First-principles data

| crystal | symmetry | system | theory | r2SCAN+U energy of the highest occupied 4f state [eV] | r2SCAN+U energy of the lowest unoccupied 4f state [eV] |
|---|---|---|---|---|---|
| GdP5 | P21/m, No. 11 | U: 5, valence: 3 | r2SCAN+U, with Gd³⁺ and U = 5 eV | -8.0 | 3.8 |
| NdOBr | P4/nmm, No. 129 | U: 5, valence: 3 | r2SCAN+U, with Nd³⁺ and U = 5 eV | -2.8 | 4.3 |